Simulation summary

Compound; Space group; System; Method; Remark; Result
(0001) face of ruthenium with 25% of its hcp hollows filled by oxygen in a 2×2 superstructure; -; "B atom (in B2H5; bonded to 3 H and B, and to 2 Ru of the surface; one of 2 alike) of reacted B2H6 (split into B2H5 (on Ru) and H (on Ru)), coverage = 0.99/nm2"; r2SCAN ΔSCF on r2SCAN+rVV10 geometries; "not checked against measurements; other products may be lower"; "core-level B 1s binding-energy shift (relative to B bonded to 4 H and B in gaseous B2H6, after adding the adsorbate-free surface's work function) -2.92 eV; initial-state part of the B 1s shift (relative to B bonded to 4 H and B in gaseous B2H6, after adding the adsorbate-free surface's work function) 0.74 eV; final-state (screening) part of the B 1s shift (relative to B bonded to 4 H and B in gaseous B2H6, after adding the adsorbate-free surface's work function) -3.66 eV"
amorphous InGaZnO4; -; "In atom (bonded to 6 O; 3.89 Å from the defect) at an O vacancy holding two H (charge 0; as two H on metals; the missing O was bonded to 1 In and 2 Ga; nearest metals Ga at 2.0 Å, Ga at 2.0 Å, In at 2.4 Å, Zn at 2.9 Å and Zn at 3.0 Å)"; r²SCAN; "such values missed their lab check, which had only other elements; a learned potential made the glass"; "quadrupole coupling C_Q of ¹¹⁵In -142 MHz; field-gradient asymmetry η 0.87"
bare monoclinic HfO2(-111); -; etch step CH3Cl(g) → CH3 (on 1 O) + Cl (on 1 Hf) (CH3Cl breaking its C-Cl bond), 1.31 nm² cell; r2SCAN+rVV10; -; "zero-point correction to the activation barrier (from the adsorbed state) -0.02 eV; zero-point correction to the transition-state energy (relative to the separated reactants) 0.03 eV; zero-point correction to the adsorption energy before reaction 0.05 eV; zero-point correction to the reaction energy (from the separated reactants to the product) 0.07 eV"
Al2O3 on In3GaZn2O8 (both amorphous); -; "O atom (bonded to 3 Al at 1.74 to 2.02 Å; 4.8 Å from the defect's centre; 0.2 Å into the amorphous Al2O3 from the interface) at an O vacancy with added NH (charge 0; 1.1 Å into the amorphous In3GaZn2O8 from the interface) in a stack"; r2SCAN ΔSCF on HSE06 geometries; "atoms' shifts narrowly missed their lab check; one small model of the interface; includes this model's interface dipole"; core-level O 1s binding-energy shift (relative to the mean line inside the amorphous In3GaZn2O8 without the defect) 0.66 eV
Pb2ZrTiO6; R3m; La_Zr defect; r²SCAN; this charge state isn't settled; "distance from the La atom to its nearest neighbour, O (charge +3) 2.22 Å; displacement of the La atom from the lattice site (charge +3) 0.28 Å; distance from the La atom to its nearest neighbour, O (charge -1) 2.26 Å; displacement of the La atom from the lattice site (charge -1) 0.07 Å"
gaseous SO2(OH); -; name: hydroxodioxosulfur; ωB97X-D3(BJ); -; "Hirshfeld charge on the S atom 0.51 e; least positive Hirshfeld charge on one lone O on the central S -0.28 e; most positive Hirshfeld charge on one lone O on the central S -0.25 e; Hirshfeld charge on the hydroxo ligand 0.02 e; Hirshfeld spin population on the S atom 0.44; lowest Hirshfeld spin population on one lone O on the central S 0.21"
C15 NaAu2; -; r2SCAN-optimized geometry; LAK + Boltzmann transport with a constant mean free path; not checked against measurements; "transverse orbital magnetoresistance Δρ/ρ (averaged over three axes, with field times mean free path at 100 T nm) 1.2 %; transverse orbital magnetoresistance Δρ/ρ (averaged over three axes, with field times mean free path at 1000 T nm) 42 %; longitudinal orbital magnetoresistance Δρ/ρ (averaged over three axes, with field times mean free path at 100 T nm) 0.49 %; longitudinal orbital magnetoresistance Δρ/ρ (averaged over three axes, with field times mean free path at 1000 T nm) 25 %"
single manganese atom substituted into the iridium lattice 4.4 Å beneath the (111) face; -; -; rev-vdW-DF2; -; "height of Mn above the clean surface's top atoms -4.41 Å; displacement of Mn from the lattice site 0.01 Å; distance from Mn to the nearest Ir 2.70 Å; Bader charge of Mn 0.79 e; change in the slab's magnetic moment 1.6 μB; largest displacement of a host atom 0.03 Å"
Ga2O3 in the amorphous state; -; "O atom (bonded to 3 Ga; 2.50 Å from the defect) at an O vacancy holding two H (charge 0; as two H on metals; the missing O was bonded to 3 Ga; nearest metals Ga at 1.7 Å, Ga at 1.9 Å, Ga at 2.1 Å, Ga at 2.9 Å and Ga at 3.2 Å)"; r²SCAN; "not checked against measurements; a learned potential made the glass; with the core hole its sign may differ"; "initial-state O 1s binding-energy shift (relative to its element's mean in the defect-free film) 0.14 eV; initial-state O 1s binding-energy shift (relative to the same atom without the defect) 0.08 eV"
β-Si3N4(0001) with 6.0 NH2 and 6.0 NH per nm²; -; "Si atom (in F2Si; bonded to 2 F, and to N and Si of the surface) of reacted SiF2 (turned into F2H2NSi (with NH2 from the slab, on Si)), coverage 0.67 per nm²"; r2SCAN on r2SCAN+rVV10 geometries; other products may be lower; "Bader charge of Si (ground state) 2.10 e; Bader charge of Si (with the core hole, counting its charge) 2.05 e; adsorbate's gain of Bader electrons with the core hole (which overstates the charge transfer) 0.82"
bare Rh(111); -; "surface Rh atom (bonded to 9 Rh, and to S of the adsorbate; level with the adsorbate-free surface's top heavy atom) beside reacted SF6 (split into F3S (on Rh) and 3 × F (on Rh)), coverage 1.01 per nm²"; RPBE ΔSCF on r2SCAN+rVV10 geometries; "its lab check passed, but had no case like this; other products may be lower"; "core-level Rh 3d5/2 binding energy (from the Fermi level, calibrated to one measured line) 306.70 eV; core-level Rh 3d5/2 binding-energy shift (relative to the substrate's own line) -0.52 eV"
amorphous mixed oxide of indium, gallium and zinc in the atomic proportions 1:1:2; -; "In atom (bonded to 6 O; 3.88 Å from the defect) at interstitial H (charge -1; as H on metal; nearest metals Ga at 1.6 Å, Zn at 2.1 Å, Ga at 2.6 Å, Zn at 2.7 Å and Ga at 3.1 Å)"; LAK on r2SCAN geometries; "such values missed their lab check, which had only other elements; a learned potential made the glass; usually not the lowest form at this charge"; quadrupole coupling C_Q of ¹¹⁵In 261 MHz
gas-phase dissociative ionization e⁻ + HNiPr2 → NHiPr⁺ (rearranged) + iPr + 2 e⁻; -; parent molecule: diisopropylamine; CCSD(T)//ωB97X-D3(BJ); -; thermochemical threshold energy at 0 K 8.35 eV
the gas-phase addition Nb((CH3)3CN)(N(CH3)2)3 + NH3 → Nb((CH3)3CNH)(N(CH3)2)3(NH2); -; -; r2SCAN-D4//ωB97X-D3(BJ); not checked against measurements; reaction enthalpy at 298 K -21.6 kJ/mol
bare Cu(111) slab; -; Br atom (bonded to Al) of intact adsorbed AlBr3, coverage = 1.14/nm2; r2SCAN+rVV10; -; "bond length Br-Al 2.26 Å; height above the adsorbate-free surface's top heavy atom 3.8 Å"
hydroxylated wurtzite ZnO(0001), with 5.6 bridging OH per nm²; -; "surface Zn atom (bonded to 3 O, and to Cl of the adsorbate; 1.3 Å below the adsorbate-free surface's top heavy atom) beside reacted SiCl4 (split into Cl3Si (on O) and Cl (on Zn)), coverage 0.92 per nm²"; r2SCAN ΔSCF on r2SCAN+rVV10 geometries; "its lab check passed, but had no case like this; the slab has an unscreened polarization field; other products may be lower"; final-state (screening) part of the Zn 2p3/2 shift (relative to the substrate's own line) 0.04 eV
the reaction SiH2OC(CH3)(CHC(CH3)(O))* → SiHOC(CH3)(CHC(CH3)(O))* + H* on Ru/Si-terminated CsCl-type RuSi(110); -; -; RPBE//rev-vdW-DF2; -; activation barrier from the adsorbed reactant 0.50 eV
H_i defect in amorphous Ga-Zn oxide, cation ratio Ga:Zn = 1:5; -; 150-atom cell, configuration 7; HSE06 (relaxed in HSE06); "a learned potential made the glass; not checked against measurements; the RPA puts such levels lower in energy"; "transition level below conduction band (+1/-1, between each charge's most stable site, counting only the hydride at -1) -0.62 eV; transition level below conduction band (+1/-1, between each charge's most stable site) -0.44 eV"
zinc-blende SiGe; -; V_Ge defect, an ordered alloy, charge -3, spin 1/2, about C2v symmetry, nucleus: Ge with 4 Si at 2.40 to 2.43 Å, 6.51 Å from the atom with the most spin, mean of 2 alike; r2SCAN on HSE06 geometries; "a lower, rearranged state exists; the state is in doubt; the isotropic part lacks core polarization"; "isotropic ⁷³Ge hyperfine coupling a -5.30 MHz; axial ⁷³Ge hyperfine coupling b (A∥ = a + 2b) -0.95 MHz"
hydroxyl-covered (0001) face of alpha-Al2O3 with 15.3 bridged OH groups/nm²; -; band of the bend of OH bonded to two Al (one mode per cell) at the reacting site after the step O-HfCl3* + H2O → O-HfCl2(OH)* + HCl (earlier: HfCl4 binds at O-H and loses Cl as HCl), A_cell = 1.4 nm²; PBEsol; "not checked against measurements; the product may have lower forms; rough, from few k-points"; infrared intensity (per cell, summed over both in-plane directions) 310 km/mol
a-WO3 with 4.1 OH/nm² (W native oxide model); -; "reaction O-[C3H9Si]* + MoCl5 → O-MoCl4* + [C3H9Si]Cl at a full inhibitor layer of (dimethylamino)trimethylsilane (bound by SiMe3(NMe2) + H* → SiC3H9* + C2H7N; 2.7 per nm²), 1.46 nm² surface unit cell, gas-phase pressure of 10 Pa"; transition-state theory on HSE06-D3(BJ)//r2SCAN+rVV10; "not checked against measurements; a surface atom is drawn up, over an unknown barrier; an unconfirmed saddle; one patch of a glass that a learned potential made; with estimated vibrations"; log10 of the rate constant of the reaction from the adsorbed state in s⁻¹ (400 °C) -5.1
bare Si(100), with buckled dimers (p(2×2)); -; "C atom (bonded to 3 H and Si; one of 3 alike) of intact adsorbed SiMe3(OH), coverage 0.85 per nm²"; HSE06 ΔSCF on r2SCAN+rVV10 geometries; "its lab check passed, but had no case like this; at best metastable, as a reacted form is lower"; core-level C 1s binding energy (from the vacuum level of the adsorbate-free surface, calibrated to one measured line) 289.78 eV
wurtzite Al0.75Sc0.25N:Si with 6.25% cation-site substitution and 2.08% of cation sites vacant for charge compensation; -; (0001) film, 0% biaxial strain, one Al32Sc12Si3N48 SQS; r²SCAN; not checked against measurements; "lattice constant a 3.216 Å; lattice constant c 5.005 Å"
a free-standing (101) film of 5 cation layers cut from tetragonal (P42/nmc) Hf0.5Zr0.5O2; -; indexed on a 3.6 × 3.6 × 5.2 Å cell, Hf and Zr in alternate planes, with 1 H2O taken up on each face per 45 Å² cell; one-shot HSE06 on r2SCAN+rVV10 orbitals and geometries; "not checked against measurements; sensitive to the arrangement of H; the k-mesh can miss a band edge"; "electron affinity (from the bulk band edge, face with the higher vacuum level) 1.92 eV; electron affinity (from the bulk band edge, face with the lower vacuum level) 1.88 eV"
Si dangling-bond defect (nearest neighbors: two O, one Si) near the Si0.75Ge0.25(110)/SiO2 interface with the Si0.75Ge0.25 epitaxially strained to Si; -; 1.4 Å into the amorphous SiO2 from interface 1, total charge 0, reaction: Si-H + HF → Si-F + H2; HSE06; "one path at one site in one model; not checked against measurements"; "energy of the initial state relative to the neutral passivated site alone and HF in the gas -0.21 eV; energy of the transition state relative to the neutral passivated site alone and HF in the gas 1.34 eV; reaction energy from separated reactants to separated products -1.31 eV"
gas-phase ion-pair formation e⁻ + GeMe3(CH2Ph) → GeMe3⁺ + CH2Ph⁻ + e⁻; -; -; ωB97M-V//ωB97X-D3(BJ); not checked against measurements; thermochemical threshold energy at 0 K 8.35 eV
layered hexagonal Ga0.75Sc0.25N doped with 12.5 cat% B, held flat; -; relaxed lattice parameters and positions (zero stress), one Ga30Sc12B6N48 SQS, no configurational averaging; r2SCAN+rVV10; -; "volume per cation site 22.50 Å³; c/a ratio 1.446"
the reaction MoO* → Mo* + O* on Si-terminated Mo3Si(110); -; -; r2SCAN+rVV10//rev-vdW-DF2; "the same calculation in rev-vdW-DF2 missed its lab check; the saddle has no imaginary mode on a rigid slab"; activation barrier from the adsorbed reactant 0.95 eV
the aqueous cleavage of the Si-Si bond of SiF-Si under the dimer of a nine-atom cage cut from Si(100) and capped with H (a cluster model of silicon) by OH⁻; -; 3 further explicit waters, etchant at 1 mol/L, associative path; r2SCAN-D4/SMD//B3LYP-D4; this method missed its lab check; "Gibbs energy barrier at 25 °C (largest rise from the reactants or any minimum reached first) 33.2 kJ/mol; log10 of the Eyring rate per bond in s⁻¹ (25 °C, 1 mol/L of etchant) 7.0"
wurtzite Al0.75Sc0.25N co-doped with Zn on 4.17% of cation sites and O on 4.17% of anion sites; -; zero stress, single Al34Sc12Zn2N46O2 SQS, lowest-energy unconstrained switching path found, 48 f.u. reversed; LDA; not checked against measurements; switching barrier 74.3 meV per formula unit
Mo(110) (clean surface); -; "reaction MoCl5 → MoCl4* + Cl* at a full inhibitor layer of hexafluoroacetylacetone (enol) (bound by Hhfac → C5HO2F6* + ½ H2; 2.6 per nm²), less one molecule per cell,, slab cell with a surface area of 1.54 nm²"; optB88-vdW//r2SCAN+rVV10; "not checked against measurements; other bonds change too"; reaction energy (from the separated reactants to the adsorbed products) -4.86 eV
SiO2(101) surface in the α-cristobalite phase with a silanol number of 4.9 OH/nm² (single silanols); -; "etch step (*O)3TiF + H2O(g) → (*O)2TiF(OH)···*OH (H2O adding across the Ti-O back bond; Ti in place of the reacting Si atom), 1.63 nm² slab model"; transition-state theory on RPBE//r2SCAN+rVV10; r2SCAN+rVV10 missed its lab check on barriers; "log10 of the rate of crossing the barrier in s⁻¹ (from the gas at 1 Torr, per free site, 25 °C) -6.8; log10 of the rate of crossing the barrier in s⁻¹ (from the gas at 1 Torr, per free site, 250 °C) -3.0; log10 of the rate of crossing the barrier in s⁻¹ (from the gas at 1 Torr, per free site, 600 °C) -0.9"